{"formula": "InPd", "sg": "P63/mmc", "case": "on the lattice of InCu", "xc": "MACE-MPA-0 (machine-learned potential)", "lowest ω_opt(Γ) (< 0 if imaginary) [cm^-1]": 96.44}
{"formula": "CsRbNa2S2", "sg": "P4mm", "xc": "PBEsol", "theoretical minimum direct band gap [eV]": 2.486}
{"formula": "NbWS2Se2", "sg": "P-6m2", "xc": "r2SCAN+D3(BJ)", "remark": "without LO-TO splitting", "highest phonon wavenumber at q = 0 (without LO–TO splitting) [cm^-1]": 418}
{"formula": "ordered Ba0.5Sr0.5F", "sg": "C2/m", "xc": "PBEsol", "density of states N(E) averaged over approximately EF ± 0.4 eV [states/eV per atom]": 0.390}